Calculations on In impurity in tungsten monocarbide (WC) (P-6m2, #187) (chemical potentials bounded by the elemental phases or spontaneous vacancy formation, competing compounds not considered) with DFT (r2SCAN) (remark: this method missed its lab check) yield an equilibrium activation energy of diffusion by W vacancies, from its most stable site (W-rich) of 9.79 eV and an equilibrium activation energy of diffusion by W vacancies, from its most stable site (C-rich) of 9.32 eV.

Calculations on Sb impurity in tungsten hemicarbide (W2C) (P-31m, #162) (chemical potentials bounded by the elemental phases or spontaneous vacancy formation, competing compounds not considered) with RPBE on r2SCAN geometries (remark: the same calculation in r2SCAN missed its lab check; this route is in doubt) yield an equilibrium activation energy of diffusion by W vacancies, from its most stable site (W-rich) of 3.27 eV and an equilibrium activation energy of diffusion by W vacancies, from its most stable site (C-rich) of 3.22 eV.